Task: estimate the r²SCAN result for a Ga atom (neighbours O at 1.86, 1.87, 1.88 and 1.88 Å; nearest metal Ga at 3.18 Å; 4.46 Å from the defect) at an O vacancy (charge +1; the missing O was bonded to 3 Ga; nearest metals Ga at 1.7 Å, Ga at 2.0 Å, Ga at 2.8 Å, Ga at 3.1 Å and Ga at 3.4 Å) in amorphous-phase Ga₂O₃ (remark: not checked against measurements; a learned potential made the glass; it may ionize in a larger cell; this method's Ga and In couplings were 30 to 70% too small in two measured radicals; the isotropic part lacks core polarization; this form is never the stable one in HSE06).
Answer: ⁶⁹Ga isotropic HFC constant 131 MHz, ⁶⁹Ga hyperfine tensor eigenvalue closest to zero 129 MHz, ⁶⁹Ga HFC tensor principal value of intermediate magnitude 129 MHz and principal value of A(⁶⁹Ga) with the largest magnitude 134 MHz

Task: estimate the r²SCAN result for a Ga atom (neighbours O at 1.78, 1.83, 1.84 and 1.87 Å; nearest metal Ga at 3.00 Å; 4.94 Å from the defect) at an O vacancy holding one H (charge 0; as H on metal; the missing O was bonded to 2 Ga and 2 Zn; nearest metals Zn at 1.9 Å, Ga at 2.1 Å, Ga at 2.1 Å, Zn at 2.3 Å and Zn at 3.2 Å) in amorphous Ga-Zn oxide (Ga:Zn = 1:1) (remark: not checked against measurements; a learned potential made the glass; this method's Ga and In couplings were 30 to 70% too small in two measured radicals; the isotropic part lacks core polarization; this form is never the stable one in HSE06).
Answer: ⁶⁹Ga isotropic HFC constant -32.2 MHz, ⁶⁹Ga hyperfine tensor eigenvalue closest to zero -31.3 MHz, ⁶⁹Ga HFC tensor principal value of intermediate magnitude -32.2 MHz and principal value of A(⁶⁹Ga) with the largest magnitude -33.1 MHz

Task: estimate the LAK on r²SCAN geometries result for a Ga atom (neighbours O at 1.79, 1.84 and 1.90 Å; nearest metal Ga at 2.66 Å; 2.11 Å from the defect) with the most spin in its sphere at an O vacancy (charge +1; the missing O was bonded to 3 Ga; nearest metals Ga at 1.9 Å, Ga at 2.1 Å, Ga at 2.4 Å, Ga at 2.4 Å and Ga at 3.2 Å) in non-crystalline Ga-Zn oxide of metal composition Ga:Zn = 5:1 (remark: not checked against measurements; a learned potential made the glass; the isotropic part lacks core polarization; this form is never the stable one in HSE06).
Answer: ⁶⁹Ga isotropic HFC constant 1081 MHz, ⁶⁹Ga hyperfine tensor eigenvalue closest to zero 1011 MHz, ⁶⁹Ga HFC tensor principal value of intermediate magnitude 1014 MHz and principal value of A(⁶⁹Ga) with the largest magnitude 1219 MHz

Q: What does HSE06 on r²SCAN geometries give for a Ga atom (neighbours O at 1.84, 1.84 and 1.86 Å; nearest metal Zn at 2.80 Å; 1.63 Å from the defect) with the most spin in its sphere at an O vacancy (charge +1; the missing O was bonded to 2 Ga and 2 Zn; nearest metals Ga at 1.6 Å, Zn at 1.9 Å, Zn at 2.4 Å, Ga at 2.4 Å and Zn at 3.5 Å) in amorphous InGaZnO4 (remark: not checked against measurements; a learned potential made the glass; this method's Ga and In couplings were 30 to 70% too small in two measured radicals; the isotropic part lacks core polarization; this form is never the stable one in HSE06)?
A: The ⁶⁹Ga isotropic HFC constant is 1161 MHz, the ⁶⁹Ga hyperfine tensor eigenvalue closest to zero is 1096 MHz, the ⁶⁹Ga HFC tensor principal value of intermediate magnitude is 1099 MHz and the principal value of A(⁶⁹Ga) with the largest magnitude is 1288 MHz.

Q: What does HSE06 on r²SCAN geometries give for a Ga atom (neighbours O at 1.81, 1.85, 1.88 and 1.94 Å; nearest metal Ga at 2.79 Å; 4.61 Å from the defect) at an O vacancy holding one H (charge 0; as H on metal; the missing O was bonded to 2 Ga and 1 Zn; nearest metals Zn at 1.9 Å, Ga at 2.0 Å, Ga at 2.5 Å, Ga at 2.7 Å and Ga at 3.2 Å) in non-crystalline Ga-Zn oxide of metal composition Ga:Zn = 2:1 (remark: not checked against measurements; a learned potential made the glass; this method's Ga and In couplings were 30 to 70% too small in two measured radicals; the isotropic part lacks core polarization; this form is never the stable one in HSE06)?
A: The ⁶⁹Ga isotropic HFC constant is 19.7 MHz, the ⁶⁹Ga hyperfine tensor eigenvalue closest to zero is 18.7 MHz, the ⁶⁹Ga HFC tensor principal value of intermediate magnitude is 19.5 MHz and the principal value of A(⁶⁹Ga) with the largest magnitude is 21.1 MHz.

Task: estimate the LAK on r²SCAN geometries result for a Ga atom (neighbours O at 1.81, 1.81 and 1.85 Å; H at 1.71 Å; nearest metal Ga at 3.09 Å; 1.71 Å from the defect) at interstitial H (charge 0; as H on metal; nearest metals Ga at 1.7 Å, Ga at 2.7 Å, In at 2.9 Å, Ga at 3.0 Å and Ga at 3.1 Å) in amorphous 1:2:1 indium-gallium-zinc oxide (remark: a learned potential made the glass; the isotropic part lacks core polarization; this form is never the stable one in HSE06).
Answer: ⁶⁹Ga isotropic HFC constant -299 MHz, ⁶⁹Ga hyperfine tensor eigenvalue closest to zero -221 MHz, ⁶⁹Ga HFC tensor principal value of intermediate magnitude -335 MHz and principal value of A(⁶⁹Ga) with the largest magnitude -341 MHz

Task: estimate the HSE06 on r²SCAN geometries result for a Ga atom (neighbours O at 1.85, 1.88, 1.89 and 2.05 Å; nearest metal Ga at 2.71 Å; 1.48 Å from the defect) at an O vacancy (charge +1; the missing O was bonded to 3 Ga; nearest metals Ga at 1.5 Å, Ga at 1.9 Å, Ga at 2.1 Å, Ga at 3.2 Å and Ga at 3.5 Å) in amorphous In-Ga oxide (In:Ga = 1:5) (remark: not checked against measurements; a learned potential made the glass; this method's Ga and In couplings were 30 to 70% too small in two measured radicals; the isotropic part lacks core polarization; this form is never the stable one in HSE06).
Answer: ⁶⁹Ga isotropic HFC constant 364 MHz, ⁶⁹Ga hyperfine tensor eigenvalue closest to zero 339 MHz, ⁶⁹Ga HFC tensor principal value of intermediate magnitude 343 MHz and principal value of A(⁶⁹Ga) with the largest magnitude 410 MHz

Q: What does HSE06 on r²SCAN geometries give for a Ga atom (neighbours O at 1.80, 1.87 and 1.90 Å; nearest metal Zn at 2.79 Å; 1.58 Å from the defect) at an O vacancy (charge +1; the missing O was bonded to 1 Ga and 3 Zn; nearest metals Zn at 1.4 Å, Ga at 1.6 Å, Ga at 3.2 Å, Zn at 3.2 Å and Ga at 3.6 Å) in amorphous 1:3:2 indium-gallium-zinc oxide (remark: not checked against measurements; a learned potential made the glass; this method's Ga and In couplings were 30 to 70% too small in two measured radicals; the isotropic part lacks core polarization; this form is never the stable one in HSE06)?
A: The ⁶⁹Ga isotropic HFC constant is 1013 MHz, the ⁶⁹Ga hyperfine tensor eigenvalue closest to zero is 950 MHz, the ⁶⁹Ga HFC tensor principal value of intermediate magnitude is 954 MHz and the principal value of A(⁶⁹Ga) with the largest magnitude is 1137 MHz.

Q: What does LAK on r²SCAN geometries give for a Ga atom (neighbours O at 1.88, 1.90, 1.94, 1.97 and 2.19 Å; nearest metal In at 3.12 Å; 3.05 Å from the defect) at an O vacancy holding two H (charge +1; as two H on metals; the missing O was bonded to 1 In and 2 Ga; nearest metals Ga at 1.8 Å, In at 2.4 Å, In at 3.1 Å, Ga at 3.3 Å and Ga at 3.4 Å) in amorphous In-Ga oxide (In:Ga = 1:2) (remark: a learned potential made the glass; the isotropic part lacks core polarization; this form is never the stable one in HSE06)?
A: The ⁶⁹Ga isotropic HFC constant is -34.8 MHz, the ⁶⁹Ga hyperfine tensor eigenvalue closest to zero is -31.2 MHz, the ⁶⁹Ga HFC tensor principal value of intermediate magnitude is -35.9 MHz and the principal value of A(⁶⁹Ga) with the largest magnitude is -37.2 MHz.

Q: What does LAK on r²SCAN geometries give for a Ga atom (neighbours O at 1.82, 1.83, 1.90 and 1.91 Å; nearest metal Zn at 2.70 Å; 5.14 Å from the defect) at an O vacancy (charge +1; the missing O was bonded to 1 In and 2 Zn; nearest metals In at 2.0 Å, Zn at 2.5 Å, Zn at 2.9 Å, Zn at 2.9 Å and Zn at 3.0 Å) in amorphous 1:3:6 indium-gallium-zinc oxide (remark: not checked against measurements; a learned potential made the glass; it may ionize in a larger cell; the isotropic part lacks core polarization; this form is never the stable one in HSE06)?
A: The ⁶⁹Ga isotropic HFC constant is 49.9 MHz, the ⁶⁹Ga hyperfine tensor eigenvalue closest to zero is 47.5 MHz, the ⁶⁹Ga HFC tensor principal value of intermediate magnitude is 47.9 MHz and the principal value of A(⁶⁹Ga) with the largest magnitude is 54.3 MHz.